- orthorhombic SrBiCuS2Te (#63): HSE06 calculated electronic band gap 1.3 eV
- orthorhombic Ti2VO6 (#58), (001) surface plane, 12.4 Å thick film: HSE06 calculated electronic band gap 2.5 eV
- monoclinic W4Mo2C3 (#8), neutral molybdenum antisite on the tungsten site (site 3 of 3), 27-atom supercell, elemental reference states: HSE06 (remark: doubtful: it includes the strain energy of another functional's geometry) E_form -0.2 eV
- GaTeSiAs (P3m1), sheet, 2 layers: HSE06+D3 energy of cleavage 0.2 J m⁻²
- Ta2W3Mo2 (R-3m), (0001) surface, 12.9 Å film: PBEsol+DMFT calculated electronic band gap 0.0 eV
- trigonal GaAl3B2As6 (#156), germanium-for-arsenic substitution (site 3 of 6), 1-in-24 replacement: HSE06 calculated maximum bandgap in the neighbourhood of the Fermi energy 0.663 eV, calculated ε(lowest unoccupied) − ε(highest occupied) 0.000 eV
- cubic Zr6AgIn (#200), neutral silver monovacancy, 32 atoms per supercell: LDA density of states N(E) averaged over approximately EF ± 0.4 eV 1.079 states/eV per atom
- C11b Cr2Al (I4/mmm), Ni substituting for Cr, 1 in 18: r2SCAN length of lattice vector a 2.911 Å, lattice parameter c 8.697 Å, average nearest-neighbor distance at the 4-coordinate dopant site 2.468 Å, volumetric strain based on volume per atom -0.554 %
- trigonal Hf2CN4 (#164), (11-20) surface plane, 3.5 Å thick film: r2SCAN VBM depth below vacuum 5.0 eV
- monoclinic MnSbTe (#14), (001) surface plane, 11.8 Å thick film: r2SCAN (remark: doubtful: it includes the strain energy of another functional's geometry) surface energy 0.4 J m⁻²
- FeCoSi (Pnma), (010) surface, 5.6 Å film: r2SCAN (remark: doubtful: it includes the strain energy of another functional's geometry) surface energy 1.9 J m⁻²
- AuBe5-type UPt5: HSE06 density of states N(E) averaged over approximately EF ± 0.4 eV 0.880 states/eV per atom, spin polarization ratio near the Fermi energy 54.79 %, largest local spin magnetic moment μ_spin 1.976 μB
- Mo2Re2S5Te3 (Pm), neutral Te vacancy (site 1 of 3), 48-atom cell: r2SCAN+rVV10 average displacement of first-nearest-neighbor atoms away from the defect site 0.041 Å, largest atomic shift in the host crystal 0.178 Å
- Ta2Pd (P4/nmm), (100) surface, 8.2 Å film: rVV10 density of states N(E) averaged over approximately EF ± 0.2 eV 1.035 states/eV per atom
- rhombohedral SrSn2As2 (#166), germanium-for-tin substitution, 1-in-14 replacement: PBEsol calculated ε(lowest unoccupied) − ε(highest occupied) 0.047 eV
- L10 CoPt (P4/mmm), Mn substituting for Co, 25% Mn: r2SCAN density of states N(E) averaged over approximately EF ± 0.4 eV 0.677 states/eV per atom, spin polarization ratio near the Fermi energy -37.68 %, net μ_spin per cell 11.17 μB, largest local spin magnetic moment μ_spin 3.768 μB
- TiNb5Co3Ni3 (Imm2): PBEsol enthalpy of formation -0.2 eV per atom
- hexagonal LiBa2CuP2 (#187), (11-20) surface plane, 4.3 Å thick film: HLE16 VBM depth below vacuum 2.7 eV
- monoclinic InGa5Se5S (#8): HSE06+D3 volume 25 Å³/atom
- trigonal LaSnSbO6 (#149), (11-20) surface plane, 8.0 Å thick film: HSE06 VBM depth below vacuum 7.9 eV
- tetragonal Ti2GeO6 (#136), (001) surface plane, 4.4 Å thick film: PBEsol VBM depth below vacuum 5.1 eV
- orthorhombic calcium metagermanate perovskite, hydrogen-for-oxygen substitution (5-fold site), 1-in-24 replacement: PBEsol calculated maximum bandgap in the neighbourhood of the Fermi energy 2.411 eV, calculated ε(lowest unoccupied) − ε(highest occupied) 0.000 eV
- gadolinium chromate(V) zircon, (110) surface plane, 7.6 Å thick film: HSE06 calculated electronic band gap 0.0 eV
- Cu3Au-type TiPt3, gadolinium-for-titanium substitution, 1-in-8 replacement: PBEsol substitution energy -0.4 eV
- cubic Pd7In (#225): r2SCAN length of lattice vector a 7.901 Å
- HgGeS, (11-20)-oriented slab, t ≈ 9 Å, outermost Ge atoms replaced with Sn: PBEsol CBM depth below vacuum 4.0 eV
- RuCoNi (I4mm), (110) surface, 10.8 Å film: r2SCAN+rVV10 work function 4.7 eV
- thortveitite (scandium pyrosilicate) (#12), rhodium-for-scandium substitution, 1-in-8 replacement: PET-OMat-S (machine-learned potential) substitution energy 8.4 eV
- orthorhombic K2SiP2 (#72), indium-for-silicon substitution, 1-in-6 replacement: vdW-DF-cx (remark: doubtful: it includes the strain energy of another functional's geometry) substitution energy 1.3 eV
- trigonal In2AlPSb2 (#156), neutral antimony monovacancy (site 1 of 4), 48-atom supercell, elemental reference states: PET-OMat-S (machine-learned potential) E_form 1.9 eV
- tetragonal Zr2MnRh (#123), (110) surface plane, 11.3 Å thick film: HISS (remark: doubtful: the run may have ended in a false, metastable or unconverged electronic or spin state) density of states N(E) averaged over approximately EF ± 0.2 eV 0.300 states/eV per atom, spin polarization ratio near the Fermi energy -12.07 %, largest local spin magnetic moment μ_spin 4.104 μB
- MgBeZnTe3 (P3m1), neutral Be-on-Zn antisite, 24-atom cell: r2SCAN calculated maximum bandgap in the neighbourhood of the Fermi energy 2.433 eV, calculated ε(lowest unoccupied) − ε(highest occupied) 2.433 eV